Within DFT-LDA, the neutral point defect Ta_Mo in TaWMoN₃ [R3, #146] (24-atom supercell, referenced to the pure elements) (remark: doubtful: it includes the strain energy of another functional's geometry) is found to have a formation energy of -1.75 eV.
The neutral point defect Oᵢ in LaGa₂ [Cmmm, #65] (24-atom supercell at -2.4% equibiaxial strain parallel to (112̄0), Ga-rich growth conditions) was studied in r2SCAN meta-GGA (remark: doubtful: it includes the strain energy of another functional's geometry), where its formation energy equals -3.67 eV.
A neutral Cr vacancy in MgCr2O4 [I41/amd] (28-atom cell, from the pure elements) was studied in DFT (PBE) (remark: doubtful: it includes the strain energy of another functional's geometry), where its formation energy equals 5.10 eV.
The neutral point defect P_N (site 2 of 3) in Ga₂Al₂N₃P [P3m1, #156] (32-atom supercell, referenced to the pure elements) was studied in DFT (PBEsol), where its formation energy equals 2.46 eV.
A neutral P interstitial in In3P2Sb [P3m1] (under +2% of biaxial strain in the (0001) plane ({111} on the underlying cubic axes), 24-atom cell, from the pure elements) was studied in r2SCAN meta-GGA (remark: doubtful: it includes the strain energy of another functional's geometry), where its formation energy equals 2.60 eV.
Within DFT (PBEsol), the neutral point defect V_O (site 3 of 3) in B-tantala [C2/c, #15] (supercell size: 28 atoms, chemical potential limit: Ta-rich) is found to have a formation energy of 2.37 eV.
Within PW91, the neutral point defect V_O (next to 1 Mg and 3 Zn) in ordered Mg₀.₅Zn₀.₅O [P3m1, #156] (32-atom supercell, referenced to the pure elements) (remark: doubtful: it includes the strain energy of another functional's geometry) is found to have a formation energy of 4.49 eV.
Within DFT (PBEsol), the neutral point defect V_Hf in Hf₂Ta₃C₅ [Immm, #71] (30-atom supercell, referenced to the pure elements) is found to have a formation energy of 6.62 eV.
The neutral point defect V_In in ordered In₀.₅Ga₀.₅Te [P4/mmm, #123] (32-atom supercell, referenced to the pure elements) was studied in DFT (PBEsol) (remark: doubtful: it includes the strain energy of another functional's geometry), where its formation energy equals 0.75 eV.
Within DFT (PBEsol), the neutral point defect V_Ge (site 2 of 9) in ordered Sn₀.₂₅Ge₀.₇₅ [P3m1, #156] (supercell size: 36 atoms, chemical potential limit: Sn-rich) is found to have a formation energy of 2.01 eV.
Within PET-MAD-S 1.6 (machine-learned potential), a neutral Sr interstitial in SrPd2AsP [I4mm] (25-atom cell, from the pure elements) is found to have a formation energy of 3.01 eV.
The neutral point defect V_Si (next to 6 Ir and 3 Ti) in Ti₃Ir₃GeSi₂ [P3, #143] (27-atom supercell, referenced to the pure elements) was studied in DFT (PBEsol), where its formation energy equals 2.33 eV.
Within PET-OMat-S (machine-learned potential), the neutral point defect V_In in CuPt-ordered In₀.₅Ga₀.₅Sb (28-atom supercell, referenced to the pure elements) is found to have a formation energy of 1.83 eV.
The neutral point defect V_P in ordered In₀.₅Ga₀.₅P₀.₅Sb₀.₅ [P3m1, #156] (36-atom supercell, referenced to the pure elements) was studied in DFT (PBE), where its formation energy equals 0.48 eV.
The neutral point defect As_Al (next to 2 As and 2 Sb) in ordered Ga₀.₂Al₀.₈As₀.₆Sb₀.₄ [Cm, #8] (30-atom supercell, referenced to the pure elements) was studied in DFT (PBEsol), where its formation energy equals 1.71 eV.
Within r2SCAN+D4, the neutral point defect Fᵢ in ordered AlP₀.₅Sb₀.₅ [R3m, #160] (28-atom supercell, referenced to the pure elements) is found to have a formation energy of -3.40 eV.
A neutral Se vacancy in W2S3Se [P3m1] (24-atom cell, from the pure elements) was studied in DFT-LDA (remark: doubtful: it includes the strain energy of another functional's geometry), where its formation energy equals 2.86 eV.
Within vdW-DF-C09, a neutral Ga interstitial in In5GaN6 [P3m1] (36-atom cell, from the pure elements) (remark: doubtful: it includes the strain energy of another functional's geometry) is found to have a formation energy of 3.65 eV.
Within DFT (PBEsol), the neutral point defect V_Pt (next to 8 Pt and 4 Rh) in Pt₅Rh₃ [I4/mmm, #139] (32-atom supercell at -0.5% equibiaxial strain parallel to (001), Rh-rich growth conditions) is found to have a formation energy of 1.08 eV.
A neutral C-on-Nb antisite in TaNb2C3 [I4/mmm] (30-atom cell, from the pure elements) was studied in DFT (PBE), where its formation energy equals 7.58 eV.
The neutral point defect V_N (site 8 of 8) in ordered Ge₀.₅Si₂.₅N₄ [Pm, #6] (28-atom supercell, referenced to the pure elements) was studied in PET-OMat-S (machine-learned potential), where its formation energy equals 4.99 eV.
The neutral point defect V_Se (site 1 of 2) in ordered In₀.₅Ga₀.₅AlSe₃ [R3, #146] (30-atom supercell, referenced to the pure elements) was studied in DFT-LDA, where its formation energy equals 2.14 eV.
Within DFT (PBE), the neutral point defect V_Ru in RuRhAl₂ [P4/mmm, #123] (32-atom supercell, referenced to the pure elements) (remark: doubtful: it includes the strain energy of another functional's geometry) is found to have a formation energy of 1.68 eV.
Within PET-OMat-S+D3(BJ) (machine-learned potential), a neutral P interstitial in zinc-blende GaP [F-43m] (32-atom cell, Ga-rich) is found to have a formation energy of 4.33 eV.